Simulation summary

Task: estimate the optB88-vdW//r2SCAN+rVV10 result for the reaction O-H* + ZrCp(NMe2)3 → O-Zr(C5H5)(NMe2)2* + HNMe2 (ZrCp(NMe2)3 = (cyclopentadienyl)tris(dimethylamido)zirconium) at a full inhibitor layer of (dimethylamino)trimethylsilane (bound by SiMe3(NMe2) + H* → SiC3H9* + C2H7N; 2.5 per nm²) on a-HfO$_2$ (6.7 OH/nm²) (slab cell with a surface area of 1.19 nm²) (remark: not checked against measurements; a surface atom is drawn up, over an unknown barrier; one patch of a glass that a learned potential made).
Answer: reaction energy to the adsorbed products, relative to the separated reactants 0.00 eV